DFT results

Compound, Space group, Functional, Remark, V/N [Å³/atom]
Sb4SeTe5, P2/m, vdW-DF-C09, -, 31.1
PdWP₂, P6₃/mmc, r2SCAN, -, 15.1
Rb6Na2Au4Bi3Sb, Cm, HSE06, -, 36.8
Cs₂TeCl₄Br₂, I4/mmm, PBEsol, -, 33.1
SrS2O6, R3, rVV10, -, 18.8
ScGaO₃, P6₃/mmc, HSE06, -, 11.0
CrFe₂Ni₅, I4/mmm, PBEsol, doubtful, 10.7
MgZr₂Pt, P4mm, EAM (force field), -, 20.7